Computed values

Compound  Symmetry  Case  Functional  Remark  Result
Ta5NbMo6  Immm, #71  biaxial ε∥ = -3%, (100) plane  LDA  -  density of states within about 0.4 eV of the Fermi energy 0.675 states/eV per atom
YPtPO  P4/nmm, #129  -  r2SCAN  -  density of states within about 0.2 eV of the Fermi energy 0.328 states/eV per atom
Hg2Tl4SeO  P2/m, #10  -  PBEsol  without LO-TO splitting  ω_max(Γ) 202 cm-1
BaCa3Pt6Cu2  R3m  -  vdW-DF-cx  doubtful: it includes the strain energy of another functional's geometry  heat of formation -0.8 eV atom⁻¹
Cr7Pb  I4/mmm, #139  -  r2SCAN  doubtful: it relaxed to a cell whose proportions differ from the given one's by over 8%  heat of formation 0.3 eV atom⁻¹
BeMg3Te4  P-4m2, #115  -  r2SCAN  -  harmonic mean of the directional hole effective masses 0.456 m_e
magnesium germanide  Pnma, #62  -  SCAN  -  density of states within about 0.4 eV of the Fermi energy 0.176 states/eV per atom
NbCrB2  Amm2  -  PBEsol  -  heat of formation -0.6 eV atom⁻¹
Ti2W2Co2NiPt  Cmmm, #65  -  SevenNet-0 (machine-learned potential)  -  incompressibility 238 GPa
Pb3CdTe4  R-3m, #166  -  PBEsol  -  softest optical mode frequency at q = 0 (negative if unstable) 40.09 cm-1
MgSnS2  P4/nmm, #129  -  HSE06  -  computed Eg 1.2 eV
YInAl2N4  C2/m  -  r2SCAN  -  volume 11 Å3/atom
Sn2HgZnS4  R3m, #160  -  PBEsol  -  heat of formation -0.3 eV atom⁻¹
Au4AlGa3Te8  P1, #1  -  HSE06  -  computed minimum direct energy gap 1.828 eV
SiH3BrClF  Pnma, #62  -  HSE06+D3(BJ)  doubtful  harmonic mean of the directional hole effective masses 3.698 m_e
carbon subsulfide  Cmce, #64  -  TASK  -  electron effective mass 1.39 m_e
GeC  Imm2  -  rev-vdW-DF2  -  density of states within about 0.2 eV of the Fermi energy 0.257 states/eV per atom
CsCl-type IrAl  -  +1.5% uniaxial strain parallel to [001]  PBEsol  doubtful  average band velocity magnitude at EF 4.167 10⁵ m/s
MoGa2  P6222, #180  biaxial ε∥ = -0.75%, (0001) plane  PET-OMat-S (machine-learned potential)  -  E_strain 1.726 meV per atom; average in-plane stress (tensile positive) -2.057 GPa
CaAl2As2  R-3m  +3.6% shear strain between [1-100] and [11-20]  PET-OMat-S (machine-learned potential)  -  E_strain 4.505 meV per atom; shear component of the stress tensor 1.698 GPa
NaLiSn2Cl6  R3  -  PBEsol  -  softest optical mode frequency at q = 0 (negative if unstable) 55.63 cm-1; orientationally averaged electronic relative permittivity εr,∞ 3.923; static refractive index n(0) averaged over directions 1.981; refractive index difference ne − no -0.011
Ga2SeS  Cm, #8  -2% uniaxial strain parallel to [100]  HSE06+D3  -  computed Eg 2.1 eV
TiWCN  R3m, #160  -  LAK  -  density of states within about 0.2 eV of the Fermi energy 0.308 states/eV per atom; average band velocity magnitude at EF 6.599 10⁵ m/s
Fe2MnPdNi4  P4/mmm, #123  -  SevenNet-0 (machine-learned potential)  -  elastic stiffness c44 64.58 GPa; Poisson's ratio (Hill) 0.356; polycrystalline P-wave velocity 4.800 km s⁻¹; shear sound speed (polycrystalline) 2.268 km s⁻¹; elastic-constant Debye temperature TD 331.9 K
Gd2AgZn  P4/mmm  -1% biaxial strain in the (001) plane  HSE06  -  magnetic moment 3.8 Bohr magnetons per atom
AsAlNSb  P3m1, #156  -  r2SCAN  -  median of the energy distribution of optical transitions 2.212 eV
FrCs3H4O4  Cm, #8  -  HSE06  -  computed Eg 4.9 eV
Ge3Si3N8  P-6, #174  -  PBEsol  doubtful  harmonic mean of the directional hole effective masses 3.996 m_e
Au7Cu2In2  C2/m  -  PBEsol  -  volume 18 Å3/atom
Hf2Pt2S3Se5  P3m1, #156  -2% uniaxial strain parallel to [1-100]  rev-vdW-DF2  -  E_strain 3.485 meV per atom; uniaxial stress σ (positive in tension) -2.442 GPa
Mg5HgSTe5  Pmm2, #25  -  TPSSh  -  computed Eg 2.1 eV
Al2Ga2Sb3As  P3m1, #156  -  r2SCAN  -  harmonic mean of the directional hole effective masses 0.153 m_e; median of the energy distribution of optical transitions 3.799 eV